At the HSE06-D3(BJ) on r2SCAN+rVV10 geometries level, a parallel bilayer of WGe2N4 in AbBcBbA AbBcBbA stacking (site letters run upward through the stack, cations lowercase and anions uppercase) (remark: not checked against measurements; sensitive to the layer spacing, which this method didn't relax) shows an energy relative to AbBcBbA BcCaCcB stacking of 108.67 meV per unit cell. According to HSE06-D3(BJ) on r2SCAN+rVV10 geometries, a bilayer of WSiGeN4 (N-Si-N-W-N-Ge-N from the bottom) in AbBcBbA AbBcBbA stacking (site letters run upward through the stack, cations lowercase and anions uppercase) (remark: not checked against measurements; sensitive to the layer spacing, which this method didn't relax) has an energy relative to AbBcBbA BcCaCcB stacking of 95.05 meV per unit cell.